According to r²SCAN, Zr2O(AsO4)2 [C2/m, monoclinic] has a formation enthalpy of -2.46 eV/atom. According to the study of a defect (r2SCAN+rVV10, against HSE06's band edges, with one trapped carrier's self-interaction removed), the H_i defect in PbSnI6 [P-3m1, trigonal] has a mid-gap defect formation energy in the most favourable chemical-potential limit of 1.49 eV. According to RPBE, the (101) surface of SmNiSb2 [P4/nmm, tetragonal] has a non-dissociative CO adsorption energy with the RPBE functional of -1.23 eV. At the r²SCAN level, the (110) surface of Ba9Sn4O17 [I-4, tetragonal] (different surface termination) shows a surface energy per unit area of 0.82 J/m^2. According to HSE06, SrMgSbI [P3m1, trigonal] has a theoretical bandgap energy of 2.34 eV. At the r²SCAN level, CoZn2Ga [Cmmm, orthorhombic] shows a formation enthalpy of 0.03 eV/atom. According to r²SCAN, KSbO3-type La3Ir3O11 has a G-modulus of 57 GPa and a Young's modulus of 153 GPa. According to r²SCAN, Gd2Pt [Pnma, orthorhombic] (remark: the magnetic order is undecided) has a maximum local magnetic moment of 7.18 μB, a magnetization of 2.30 T, a magnitude of the spin polarisation of the Fermi-level density of states of 15 % and an energy gain of the FM state over the most stable alternative spin configuration of 3 meV per magnetic atom. According to r2SCAN+rVV10, 4H-GaAs [P63mc, hexagonal] has a G-modulus of 48 GPa and a Young's modulus of 118 GPa. Measurements on GaAs (F-43m) find a shear modulus of 48.7 GPa. Measurements on GaAs (zincblende, F-43m) find a Young's modulus of 120 GPa. At the GGA-PBEsol level, RbZr6O12 [R-3, rhombohedral] shows a formation enthalpy of -3.21 eV/atom. At the r²SCAN level, Li3AgAu2Ga6O12 [P-31m] shows a mass density of 7.55 g/cm^3, an energy relative to competing phases of 28 meV per atom and an E_coh per atom of 4.51 eV/atom. According to r²SCAN, Ir [P63/mmc] has a formation enthalpy of 0.04 eV/atom. According to r2SCAN+rVV10, Cs2F [P-4m2, tetragonal] has a mass density of 2.67 g/cm^3, an E_coh per atom of 2.65 eV/atom and a DOS(EF) of 0.447 per eV per atom. According to r2SCANh, TlMg24Cd7PS31 [R3m, rhombohedral] has a theoretical bandgap energy of 1.76 eV. According to r²SCAN, Hf2Ni3 [Cmcm, orthorhombic] (remark: the magnetic order is undecided) has a magnetic moment per atom of 0.00 μB/atom. According to r2SCAN+rVV10, HgBe4Te5 [P-4m2, tetragonal] has a mean atomic volume of 24.6 Å3/atom. At the r2SCAN+rVV10 level, ZnBe3Se4 [Pmn21] shows a smallest splitting between the lowest and next conduction bands near the conduction band minimum of 0.24 eV, a smallest principal value of the conduction-band effective mass tensor of 0.40 m₀, an effective electron mass mn* in the direction of largest mass of 0.53 m₀, an absolute CBM offset between spin channels of 0.00 eV, an energy of the next band above the CBM at the same k-point, relative to the CBM of 0.55 eV and a closest approach in energy of the top valence band to the next lower band around the VBM of 0.00 eV. At the r2SCAN+rVV10 level, the (010) surface of AcCdAsSe [Pmmn, orthorhombic] shows a surface energy per unit area of 0.76 J/m^2. According to spin-polarised G0W0 from r2SCAN, MnFe2S4 [I-4, tetragonal] (start: r²SCAN) has a lowest empty d level relative to the conduction band minimum (G0W0 on top of r²SCAN) of 0.00 eV. According to r²SCAN, Sr2Zn3O5 [Immm, orthorhombic] has a theoretical bandgap energy of 0.99 eV. According to r²SCAN, PtSn4Te2 [P-3m1, trigonal] has a G-modulus of 10 GPa and a Young's modulus of 29 GPa. At the r2SCAN+D4 level, La6AuTe5 [P-3m1, trigonal] shows a mean atomic volume of 33.4 Å3/atom. According to r²SCAN, VSbO5 [C2/c, monoclinic] has a theoretical bandgap energy of 2.37 eV. At the r²SCAN level, SrFeO4 [I41/amd] shows a magnetic moment per atom of 0.00 μB/atom. At the r²SCAN level, Cd5Fe6O14 [Cmc21, orthorhombic] shows a mean atomic volume of 13.5 Å3/atom. According to r²SCAN, the (100) surface of Ni24Zn8N7 [Pm-3m, cubic] has a surface energy per unit area of 1.51 J/m^2. At the r²SCAN level, graphitic ZnO shows an electronic dielectric permittivity εel (r2SCAN meta-GGA) of 4.35. Experimentally, ZnO (P63mc) has an electronic permittivity of 3.7. According to HSE06, HfO2 [P42/nmc] has a theoretical lowest direct bandgap of 6.45 eV. In the lab, HfO2 (phase not stated) shows a smallest direct gap of 5.9 eV. At the learned potential, on a structure that it relaxed and DFT didn't level, the (110) surface of MgIrAl2 [Fm-3m, cubic] shows a CO adsorption energy E_ads by machine-learned force field (MLFF-optimised geometry, not re-optimised with DFT) of -1.22 eV. At the r²SCAN level, the (10-11) surface of Tc3Co [R-3m, rhombohedral] shows a work function Φ of 4.59 eV. According to r2SCAN with the RPA's correction, SrPd5 [P6/mmm, hexagonal] has an average vacancy-set energy with RPA correction of 1.37 eV. At the r²SCAN level, ZnSnP2 [Pmc21, orthorhombic] shows an electronic dielectric permittivity εel (r2SCAN meta-GGA) of 10.18. When ZnSnP2 (disordered zincblende, F-43m) is measured, the electronic permittivity is 8.3 (300 K).